Simulation summary

According to r2SCAN, hexagonal LaIrSn in P-62m has a colour parameter L* of 75, an a* (CIELAB colour) of 3, a b* (CIELAB color) of -3 and a colour coordinate C* (CIELAB) of 4.
According to r²SCAN+rVV10, tetragonal LaBiS in P4/nmm has a colour parameter L* of 72, an a* (CIELAB colour) of -3, a b* (CIELAB color) of 13 and a colour coordinate C* (CIELAB) of 13.
At the r2SCAN level, Zr3Cu4Ga4 in Immm shows a colour parameter L* of 77, an a* (CIELAB colour) of -3, a b* (CIELAB color) of 6 and a colour coordinate C* (CIELAB) of 7.
According to r²SCAN+rVV10, tetragonal NiBi4 in P4/nbm has a colour parameter L* of 85, an a* (CIELAB colour) of 0.00, a b* (CIELAB color) of 0.00 and a colour coordinate C* (CIELAB) of 0.00.
According to r2SCAN, tetragonal Sr2Pt3CuGa4 in P-4m2 has a colour parameter L* of 83, an a* (CIELAB colour) of 1, a b* (CIELAB color) of 3 and a colour coordinate C* (CIELAB) of 3.
At the r2SCAN level, orthorhombic NiIrSn2 in Pmma shows a colour parameter L* of 79, an a* (CIELAB colour) of 0.00, a b* (CIELAB color) of 7 and a colour coordinate C* (CIELAB) of 7.
According to r2SCAN, orthorhombic Ag6Zn5In in Cmmm has a colour parameter L* of 87, an a* (CIELAB colour) of 1, a b* (CIELAB color) of 2 and a colour coordinate C* (CIELAB) of 3.
According to r2SCAN, tetragonal Y2CuIn in P4/mmm has a colour parameter L* of 76, an a* (CIELAB colour) of 2, a b* (CIELAB color) of 0.00 and a colour coordinate C* (CIELAB) of 2.
At the r2SCAN level, monoclinic ordered Ta0.4Nb0.6 in C2/m shows a colour parameter L* of 75, an a* (CIELAB colour) of 3, a b* (CIELAB color) of -3 and a colour coordinate C* (CIELAB) of 4.
According to r2SCAN, ScIr2B2 in I4/mmm has a colour parameter L* of 72, an a* (CIELAB colour) of 2, a b* (CIELAB color) of -3 and a colour coordinate C* (CIELAB) of 3.
According to r2SCAN, hexagonal HfSn2 in P6_222 has a colour parameter L* of 80, an a* (CIELAB colour) of 1, a b* (CIELAB color) of 0.00 and a colour coordinate C* (CIELAB) of 1.
According to r²SCAN+rVV10, orthorhombic AcThTe6 in Amm2 has a colour parameter L* of 68, an a* (CIELAB colour) of 8, a b* (CIELAB color) of 10 and a colour coordinate C* (CIELAB) of 12.